Computed values

Compound & Space group & System & Method & Work function [eV] \\
\hline
BaPt$_3$Au$_2$ & P6/mmm & (10-10) facet, BaPt-terminated, with Au beneath & r²SCAN & 3.00 \\